First-principles data

| Formula | Symmetry | System | Method | Remark | Result |
|---|---|---|---|---|---|
| silicon (Si) | - | carbon–hydrogen complex (C_Si–Hᵢ), minimum-energy configuration at every charge state | HSE06 | - | minimum principal component of the elastic dipole tensor for q = 0 (positive = expansive) -11.6 eV; middle principal value of the elastic dipole tensor Pij at q = 0 (positive = expands the crystal) -11.6 eV; highest principal component of the elastic dipole tensor, P_max (charge state 0, positive for expansion of the host) 4.3 eV |
| neutral aqueous hydrolysis of the Si-O bond in the HSQ model cluster SiH(OH)₂-OSiH₃ | - | associative pathway in pure water, 3 extra explicit H2O | r2SCAN-D4/SMD//B3LYP-D4 | this method missed its lab check; in ωB97M-V/SMD it lies below a neighboring minimum, so is no barrier from that side | Gibbs free energy of the first transition state (Si-O bond formation and 2 H transfers) relative to the separated reactants at 25 °C 63.2 kJ/mol; Gibbs free energy ΔG at 25 °C of the second transition state, in which the Si–O bond breaks and H is transferred, referenced to infinitely separated reactants 62.2 kJ/mol |
| β-ZrF₄(100) decorated with a single ZrF₄ unit | - | reaction Zr* + 4 F* + 2 Zn(C2H5)2(g) → ZrF2(C2H5)2(g) + 2 ZnF(C2H5)(g) at the added Zr atom (originally bonded to 6 F), simulation cell with a 1.54 nm² cross-section parallel to the surface | ωB97M-V//r2SCAN+rVV10 | r2SCAN+rVV10 missed its lab check on which materials etch | overall reaction energy, normalised to the number of atoms removed 4.45 eV |
| N dangling bond (backed by three Ga) with added H near the interface of Al2SiO5 on GaN(0001) | - | N-face GaN(0001̄)/Al₂SiO₅, interface no. 2, 1.2 Å on the GaN side | HISS | one site in one model; shallow levels aren't counted; a lower structure may be missing | stable charge state q for EF anywhere in the GaN band gap 0.00 e |
| 2H-molybdenum disulfide | - | substitutional tantalum on the molybdenum site (Ta_Mo), 2H polytype, at the measured lattice, charge -1, atom: S with 2 Mo at 2.41 Å and 1 Ta at 2.44 Å, 2.4 Å from the defect | PBEsol ΔSCF on r2SCAN geometries | such values missed their lab check, which had only other elements | S 2p core-level shift relative to the perfect crystal -0.60 eV |
| a-In-Ga-O (cation ratio In:Ga = 3:1) | - | defect-free, melt-quenched sample 1 | HSE06 ΔSCF on r2SCAN geometries | such values missed their lab check; a learned potential made the glass | shift in the average binding-energy separation (O 1s minus In 3d) with respect to crystalline In₂O₃ -0.01 eV; change in mean [BE(O 1s) − BE(Ga 2p)] vs. crystalline β-Ga₂O₃ -0.43 eV |
| amorphous TiO₂ with 4.1 OH per 100 Å² of surface | - | reaction O-H* + Ru(cymene)(chd) → O-Ru(cymene)(chd·H)* (Ru(cymene)(chd) = (1,3-cyclohexadiene)(p-cymene)ruthenium), cell footprint 1.46 nm² | HSE06-D3(BJ)//r2SCAN+rVV10 | r2SCAN+rVV10 missed its lab check on barriers; a lower path may exist; one patch of a glass that a learned potential made | energy barrier with respect to the adsorbed state 0.49 eV; ETS relative to the separated reactants -1.07 eV |
| process H₂O + SiH₂(OH)(SiH₂OH) → SiH₂(OH)₂ + SiH₃(OH) in the aqueous phase | - | non-ionized species at 1 mol·L⁻¹ in pure water, solvent not modeled explicitly | LC-ωPBE-D3(BJ)/SMD//B3LYP-D4 | checked against only a few measurements | ΔG of reaction (25 °C) -114.0 kJ/mol |
| CCHCHC* → CHCHC* + C* on O-precovered Ir(111) (3.9 O/nm²) | - | 1.03 nm² of surface per periodic cell | rev-vdW-DF2 | - | stretched C–C distance of the dissociating bond in the transition state 2.15 Å; transition-state imaginary-mode wavenumber with immobile slab atoms, sign dropped 409 cm-1; net Bader charge of the adsorbate at the transition state -0.75 e; zero-point vibrational energy correction to the forward reaction barrier -0.07 eV |
| an isolated pair of neutral P and Ni atoms | - | lowest electronic state found, relative to the separate atoms | scalar-relativistic CCSD(T) | not checked against measurements | interaction energy ΔE_int at 1.1 Å 31.51 eV; interaction energy ΔE_int at 1.2 Å 19.02 eV; interaction energy ΔE_int at 1.3 Å 11.11 eV; interaction energy ΔE_int at 1.4 Å 5.793 eV; interaction energy ΔE_int at 1.6 Å 0.147 eV; interaction energy ΔE_int at 1.8 Å -1.803 eV |
| Ti at the Mo(110)/TaN(0001) coincidence interface with Ta-terminated WC-type TaN | - | solute coverage 1 atom per 1.05 nm², 15:14 coincidence cell, 0.4° rotation, TaN strained 1.4% and -0.7% | RPBE | the same calculation in r2SCAN missed its lab check; an idealized interface, with no sites tried inside the TaN | Rice-Wang embrittlement energy per solute atom, signed negative for embrittlers and positive for cohesion enhancers, solute ending up on the TaN fracture surface 0.60 eV |
| the reaction CH3CHCHC* → CH3CCHC* + H* on Ni(111) | - | - | rev-vdW-DF2 | not checked against measurements | reaction energy at infinite separation of the adsorbed species 0.01 eV |
| fourth transition state in the aqueous cleavage of the Si-O bond of SiF-O at a corner of the cage Si4O6, whose other corners bear H (a cluster model of SiO2) by H3PO4 | - | 3 further explicit waters, etchant at 1 mol/L, associative path; at this point: Si-O breaks | B3LYP-D4/C-PCM | - | d(Si–O) for the bond to the leaving group 2.336 Å; magnitude of the imaginary vibrational frequency 78 cm-1 |
| gas-phase reaction Cu(nacnac)(thf) → Cu(nacnac) + THF | - | nacnac: N,N'-dimethyl-2,4-pentanediiminato, thf: tetrahydrofuran | a collision-limit estimate on r2SCAN-D4//PBE0-D3(BJ) | not checked against measurements | log10 k∞ (s⁻¹), upper bound, 200 °C 12.9 |
| Ga DB backed by three N atoms near the interface of SiO₂ with the polar faces of Al₀.₂₅Ga₀.₇₅N | - | 0.6 Å into the Al0.25Ga0.75N from interface 1, the metal face, (0001), of Al0.25Ga0.75N against SiO2, total charge +1, reaction: Ga-H + H on an anion → bare Ga + H2 | HSE06 | one path at one site in one model; not checked against measurements | E(TS) − E(neutral DB) − E(H₂, gas) − E(hole at Al₀.₂₅Ga₀.₇₅N VBM) -2.74 eV; EFS relative to isolated DB⁰ + H₂(g) + h⁺ at the Al₀.₂₅Ga₀.₇₅N VBM -2.97 eV |
| low-density amorphous InGaZnO₄ (5.24 g/cm³) | - | O atom (bonded to 1 In, 1 Ga and 2 Zn; 2.66 Å from the defect) at an O vacancy holding one H (charge +1; as H on metal; the missing O was bonded to 2 Ga and 1 Zn; nearest metals Ga at 1.7 Å, Zn at 1.8 Å, Ga at 2.8 Å, Zn at 3.4 Å and Ga at 3.7 Å) | HSE06 on r2SCAN geometries | such values missed their lab check; a learned potential made the glass; the structure isn't a minimum in HSE06; includes a lasting rearrangement of the glass | ¹⁷O quadrupolar coupling constant C_Q 2.95 MHz |
| Ga₂O₃ in the amorphous state | - | Ga atom (bonded to 4 O; 3.54 Å from the defect) at an O vacancy holding two H (charge +2; as one H on metal and a hydroxyl; the missing O was bonded to 3 Ga; nearest metals Ga at 1.8 Å, Ga at 1.9 Å, Ga at 2.4 Å, Ga at 3.1 Å and Ga at 3.5 Å) | HSE06 on r2SCAN geometries | such values missed their lab check; a learned potential made the glass | nuclear quadrupole coupling constant C_Q of ⁷¹Ga 34.7 MHz |
| D022 Al3Ti(112) under a thin melt-quenched TiN layer | - | layer of 44 atoms per nm², mean of 2 samples, 110 Å² surface cell | LAK + Boltzmann transport | the same calculation in r2SCAN missed its lab check on pure metals; a learned potential made the layer; so thin a layer can crystallize, which makes the result depend on the cell | complement of the specularity parameter, 1 - p (0 for specular scattering) 0.885; ⟨Δρ·d⟩ per surface, average over current directions, thick film 22.35 μΩ cm nm; excess resistivity × film thickness per surface, thick-film limit, for current flow along [111̄] 26.49 μΩ cm nm; excess resistivity × film thickness per surface, thick-film limit, for current flow along [11̄0] 18.21 μΩ cm nm |
| gas-phase dissociative electron attachment e⁻ + SnH(NMe2) → Sn(NMe2)⁻ + H | - | - | CCSD(T)//ωB97X-D3(BJ) | not checked against measurements | Eth (thermochemical, 0 K) 2.06 eV |
| rock-salt ScSe | Fm-3m | r2SCAN structure | r2SCAN + SOC + Boltzmann transport with a constant relaxation time | the same calculation in r2SCAN missed its lab check on Hall coefficients for a constant mean free path; the lattice has imaginary phonons at 295 K in one or more functionals | ordinary low-field Hall coefficient RH at 295 K (negative for electrons) -2.00 ×10⁻¹⁰ m³/C |
| excess oxygen atom in a-Al₆₀Ti₄₀ | - | in one cell, at the most stable site, with nearby atoms Ti 1.95, Ti 1.95, Ti 1.98, Ti 2.16, Ti 2.19 Å away | r2SCAN | a learned potential made the glass | approximate partial atomic volume of oxygen 6.7 Å3; change in the cell's magnetic moment on adding O 0.74 μB; Δr_max over all host atoms (found for Ti) 0.73 Å |
| protolytic cleavage of a ligand from MoF₆ by (CH₃)₃CNH₂ yielding Mo((CH₃)₃CNH)F₅ and HF in the gas phase | - | - | ωB97X-D3(BJ) | - | length of the newly formed Mo–N bond in the first product 1.90 Å; Mayer bond order of the new Mo-N bond in the first product 1.34; Hirshfeld atomic charge of molybdenum in product 1 1.04 e; H-F bond length in the second product (bond formed by the reaction) 0.93 Å; H–F Mayer bond order in the second product (new bond) 0.97 |
| gas-phase EI fragmentation pathway Ga(SiH₃)₃ + e⁻ → [Ga(SiH₃)₂]⁺ + SiH₃ + 2e⁻ | - | - | ωB97M-V//ωB97X-D3(BJ) | not checked against measurements | Eth (thermochemical, 0 K) 9.00 eV |
| the reaction Ru(hfac)* + O* → Ru* + CF3C(O)2CHC(CF3)O* on Ru(0001) | - | hfac: hexafluoroacetylacetonate | optB88-vdW//rev-vdW-DF2 | this method puts whole depositions too far uphill | reaction energy at infinite separation of the adsorbed species 1.06 eV |
| ZrO₂:La,Ta (6.25 and 6.25 cat%, respectively) in the monoclinic P21/c phase | - | unstressed, disorder represented by a single Zr₂₈La₂Ta₂O₆₄ quasirandom cell | LDA | not checked against measurements | mean optical dielectric constant 5.34 |
| Ag | Fm-3m | in tension along [110], other stresses relaxed | r2SCAN | not checked against measurements | ε_eng at peak tensile stress 7.5 % |
| gas-phase reaction HfCpCl3 + SiH3OSiOSiH3 → Hf(SiCl(OSiH3)2)CpCl2 | - | second reactant: a molecular model of a twofold Si, which is a silylene; surface modeled: silica | PW6B95-D3(BJ)//ωB97X-D3(BJ) | not checked against measurements; another of the model's groups binds in the highest saddle, which may lie too low | 298 K enthalpy of the transition structure for elementary step 2 of 2 on the singlet PES relative to infinitely separated reactants -59.1 kJ/mol |
| Sn–Lu pair (neutral atoms, isolated) | - | lowest-energy spin-unrestricted solution found | scalar-relativistic LDA | unlike r2SCAN's | net number of unpaired electrons at 0.4 Å 1; net number of unpaired electrons at 2.6 Å 1 |
| adsorbed CO on the Si termination of C49-TiSi₂(021) (indexed with a < c < b) | - | - | rev-vdW-DF2 | - | adsorption zero-point energy difference, adsorbed minus free state 0.07 eV; net QTAIM charge on the adsorbate -0.38 e; work function change upon adsorption at one adsorbate per 1.36 nm² 0.09 eV; largest harmonic frequency of the adsorbed species 1936 cm-1 |
| CaAuGa | Pnma | r2SCAN structure, axes b < a < c | r2SCAN | - | resistivity–mean free path product for transport along a, constant-λ approximation 28.8 ×10⁻¹⁶ Ω m²; ρ₀λ product along b (constant mean free path approximation) 16.3 ×10⁻¹⁶ Ω m²; ρ₀λ product along c (constant mean free path approximation) 15.6 ×10⁻¹⁶ Ω m²; ρ·λ (constant-MFP model, with ρ taken as 3/Tr σ) 18.7 ×10⁻¹⁶ Ω m² |
| SiCl₃CH₂CHCH₂* dissociation to CH₂CHCH₂* + SiCl₃* on NiSi₂(111)-Si | - | - | RPBE//rev-vdW-DF2 | - | forward activation barrier from the adsorbed reactant 1.55 eV; apparent activation energy relative to the gas-phase reactant 1.57 eV |
| alpha-quartz silica | No. 154 | fluorine interstitial defect (Fᵢ) | r2SCAN | - | net atomic charge of F from Bader analysis, defect charge state 0 -0.83 e; net atomic charge of F from Bader analysis, defect charge state -1 -0.89 e |